Simulation summary

- Hf3AlB8 (space group P6/mmm): r²SCAN elastic constant C11 610 GPa, elastic constant C12 56.5 GPa, elastic constant C13 88.4 GPa, elastic constant C33 434 GPa, elastic constant C44 92.6 GPa
- Ni5B2P (space group I4/mcm): r²SCAN optical reflectivity R at 450 nm 41 %, optical reflectivity R at 550 nm 49 %, optical reflectivity R at 633 nm 54 %, optical reflectivity R at 650 nm 55 %
- Gd3Co2Ge4 (space group C2/m): r²SCAN mean Bader atomic volume of gadolinium 17.9 Å^3, mean Bader atomic volume of cobalt 14.8 Å^3, mean Bader atomic volume of germanium 22.5 Å^3
- Bi2TiO5 (space group Pnma): r²SCAN ΔE(VB1–VB2) 0.00 eV
- Sn2BrCl3 (space group C2/m): r2SCAN+rVV10 V_zz(Br) -18.7 ×10²¹ V/m², asymmetry parameter of the electric field gradient at Br 0.14, absolute value of eQV_zz/h at the bromine nucleus 140 MHz, highest pure quadrupole resonance frequency of bromine 70.2 MHz
- RaIr2O6 (space group P-31m): r²SCAN CBM effective mass 0.99 m_e
- Pd5SnAs (space group P4/mmm): r²SCAN ħω_p 4.49 eV, rms Fermi velocity ⟨v_F²⟩^(1/2) 5.03 ×10⁵ m/s, ρλ 14.1 ×10⁻¹⁶ Ω m², smallest intraband plasma frequency 4.39 eV, largest principal plasma frequency 4.67 eV, best-axis ρλ 13.6 ×10⁻¹⁶ Ω m²
- HoIrSi (space group Pnma): r²SCAN ρ × λ (worst axis) 35.9 ×10⁻¹⁶ Ω m²
- Cs2TcBr2Cl4 (space group C2/m): r2SCAN + SOC magneto-crystalline anisotropy energy density K_MCA 0.083 MJ/m³, MAE 0.14 meV per magnetic atom
- CaAgNiF6 (space group C2/c): r2SCAN+U effective mass of electrons at an angle of 27° to [101] 1.2 m_e, effective mass of electrons at an angle of 2° to [10−1] 4.4 m_e, electron effective mass along b 30 m_e
- Y2CuP (space group Amm2): r²SCAN L* 67, colour parameter a* 7, CIE 1976 b* coordinate 1, colour coordinate C* (CIELAB) 7
- TlNiTeO6 (space group P42nm): r2SCAN+U CBM effective mass 4.60 m_e
- C10H24Ga2I6P2 (space group P-1): r2SCAN+rVV10 V_zz(Ga) -3.35 ×10²¹ V/m², asymmetry parameter of the electric field gradient at Ga 0.38, absolute value of eQV_zz/h at the gallium nucleus 13.9 MHz, highest pure quadrupole resonance frequency of gallium 7.09 MHz, V_zz(P) -3.78 ×10²¹ V/m², asymmetry parameter of the electric field gradient at P 0.53
- RbCu2AuS2 (space group C2/m): r2SCAN+rVV10 V_zz(Rb) 2.45 ×10²¹ V/m², asymmetry parameter of the electric field gradient at Rb 0.17, absolute value of eQV_zz/h at the rubidium nucleus 7.91 MHz, highest pure quadrupole resonance frequency of rubidium 3.98 MHz, V_zz(Cu) -7.88 ×10²¹ V/m², asymmetry parameter of the electric field gradient at Cu 0.18
- La6RhPd5 (space group Immm): r²SCAN mean atoms-in-molecules (AIM) charge on La 1.37 e, mean atoms-in-molecules (AIM) charge on Rh -1.59 e, mean atoms-in-molecules (AIM) charge on Pd -1.33 e
- SrVOF5 (space group Pbcm): r²SCAN absolute value of eQV_zz/h at the vanadium nucleus 8.66 MHz, highest pure quadrupole resonance frequency of vanadium 1.85 MHz, V_zz(O) -3.68 ×10²¹ V/m², asymmetry parameter of the electric field gradient at O 0.05, absolute value of eQV_zz/h at the oxygen nucleus 2.28 MHz, highest pure quadrupole resonance frequency of oxygen 0.683 MHz